At the r²SCAN level, K4CdAsP (Cm) shows a calculated minimum direct energy gap of 1.30 eV.
At the HSE06+D3 level, BErH6 (Pban, no. 50) (remark: 4f levels left out) shows a calculated minimum direct energy gap of 1.09 eV.
At the r²SCAN level, NbO4Pd (I41md, no. 109) shows a calculated minimum direct energy gap of 0.44 eV.
At the HSE06 level, Al3P3N8 (P4332) shows a calculated minimum direct energy gap of 4.62 eV, a ρ_calc of 4.01 g/cm^3 and an energy relative to the most stable decomposition products of 95 meV atom⁻¹.